DFT results

When CaCu3Ni4O12 (Im-3) is calculated with DFT (r2SCAN), the largest site-resolved magnetic moment is 0.75 μ_B, the net magnetization is 0.19 T, the absolute spin polarisation at the Fermi level is 100 % and the ferromagnetic stabilization energy relative to the lowest competing magnetic order is 54 meV per magnetic atom.

When K3Fe2Cl9 (Cm) is calculated with r2SCAN+U, the formation energy is -1.5 eV/atom.

We ran r2SCAN+rVV10 on HfMgO4Rb2 (P2/m) and found that its magnetization M is 0.0 μB per atom.

When calcium oxyapatite (Ca10O25P6) is calculated with DFT (r2SCAN), the magnetization M is 0.0 μB per atom.